Simulation summary

WC-type NbN (under 1.5 GPa) was studied in WC (remark: doubtful: it includes the strain energy of another functional's geometry), where its enthalpy relative to the P63/mmc structure equals -185.8 meV/atom.